We ran DFT-r2SCAN on a free-standing 2D crystal of SiC [P6̄m2] (3 ML) and found that its electron affinity (EA) is 2.99 eV. In the lab, SiC (4H, P63mc) shows an electron affinity of 3.17 eV.

We ran DFT-PBE on the (112̄0) surface plane of AlGaInP₃ [P3m1] (d_slab = 6.0 Å) and found that its average nearest-neighbor distance is 2.390 Å, its film thickness (nucleus to nucleus) is 4.704 Å and its minimum nearest-neighbour distance is 2.337 Å.

When Mg incorporated on the Bi sublattice (Mg_Bi) (next to 1 Se and 5 Te) in BiSbSeTe₂ [P1] (1 of 6 replaced) is calculated with DFT-r2SCAN (remark: doubtful: it includes the strain energy of another functional's geometry), the energy of substitution is -1.14 eV.

When Ni₉PtCoFe [P3m1] is calculated with LAK, the total magnetic moment per atom is 1.05 μB per atom.